{"compound": "NiTiHfSi3 (010)", "space_group": "No. 38", "system": "7.4 Å thick", "method": "optB86b-vdW", "work function φ [eV]": 4.52}
{"compound": "Sc6Sb3AsSe2 (010)", "space_group": "No. 12", "system": "5.9 Å thick", "method": "PBEsol", "work function φ [eV]": 3.87}